First-principles data

Rhenium replacing rhodium at the pure edge (1/2)⟨110⟩ dislocation in rhodium metal (Rh) (Fm-3m) (Burgers vector 1/2⟨110⟩, line along ⟨112⟩, glide plane (111), one defect per 9.3 Å of line) was studied in r²SCAN on PBEsol geometries (remark: this method missed its lab check in other metals), where its binding energy to the dislocation (positive if they attract) equals 0.15 eV.

An O atom (bonded to 4 In; 3.49 Å from the defect) at interstitial H (charge -1; as a hydroxyl; nearest metals In at 2.5 Å, In at 2.6 Å, In at 2.7 Å, Ga at 2.8 Å and Ga at 3.1 Å) in amorphous indium-gallium oxide (2:1 In:Ga) was studied in r2SCAN meta-GGA (remark: such values missed their lab check; a learned potential made the glass; metals trap two of the electrons, and in HSE06 such forms are almost never as stable as charge +1; includes a lasting rearrangement of the glass), where its quadrupole coupling C_Q of ¹⁷O equals -2.30 MHz and its field-gradient asymmetry η equals 0.69.

the dissociation of adsorbed SiF$_2$I into adsorbed SiFI and F on the Si/Ti-terminated Ti$_5$Si$_3$(0001) surface was studied in r²SCAN+rVV10//rev-vdW-DF2 (remark: the same calculation in rev-vdW-DF2 missed its lab check; run without spin, with rev-vdW-DF2's change with spin added; the program warned about an electronic state; the barrier may be too low, as DFT didn't follow the whole path), where its activation barrier from the adsorbed reactant equals 0.65 eV.

the aqueous conversion of [Sn(NH2OH)(H2O)4]²⁺ (roughly square pyramidal, singlet, ligand bound by 1 O on N, protonated at amine N) to [Sn(NH2OH)(H2O)5]²⁺ (pentagonal pyramidal, singlet, ligand bound by 1 O on N, protonated at amine N) (balanced by liquid water; ligand, in any protonation state: hydroxylamine) was studied in PBE0-D3(BJ)/SMD//B3LYP-D4 with no outer waters (remark: not checked against measurements), where its standard Gibbs energy change at 25 °C equals 7.5 kJ/mol.

Ru(CH3C(O)CHC(CH2)O)(acac)2 adsorbed on Al/Ru-terminated RuAl(110) (acac: acetylacetonate) was studied in optB88-vdW//rev-vdW-DF2 (remark: the same calculation in rev-vdW-DF2 missed its lab check), where its formation energy (against Ru(s), CH4(g), H2O(g) and H2(g)) equals 12.60 eV.

F on O's site next to Y on Hf's site in HfZrO4 (Pc) (polar orthorhombic phase, Hf and Zr in alternate (001) planes, charge -1, spin 1/2, on the O site with 1 Hf and 2 Zr at a mean 2.11 Å, about C1 symmetry, nucleus: O with 2 Zr at 2.03 to 2.22 Å, 1 Hf at 2.11 Å and 1 Y at 3.00 Å, 2.22 Å from the atom with the most spin) was studied in PBEsol on HSE06 geometries (remark: this charge is never the stable one), where its isotropic ¹⁷O hyperfine coupling a equals -2.97 MHz, its axial ¹⁷O hyperfine coupling b (A∥ = a + 2b) equals -3.52 MHz, its quadrupole coupling eQVzz/h of ¹⁷O equals 1.16 MHz and its net spin on the atom (in its Voronoi cell) equals 0.052 electrons.

The band of the bend of SiH bonded to three Si (the higher in wavenumber of 2 such; one mode per cell) beside the reacting site before the step SiH3CH3(g) → SiH2CH3* + H* (at two bonded surface atoms (bare Si and bare Si)) on H-terminated Si(110) (apart from the reaction site) (1.3 nm² cell) was studied in DFT (PBEsol), where its harmonic wavenumber equals 610 cm-1.

Within LAK on r²SCAN geometries, wurtzite-structure CdS (P6₃mc) with an Ga concentration of 1.2×10²¹ cm⁻³, i.e. 6.25% of the Cd replaced (periodic array of neutral dopants, at the undoped r2SCAN+rVV10 lattice, no spin-orbit coupling) (remark: the same calculation in HSE06 missed its lab check) is found to have an optical effective mass along c (undoped host with as many electrons in rigid bands) of 0.490 m_e and an optical effective mass perpendicular to c (undoped host with as many electrons in rigid bands) of 0.518 m_e.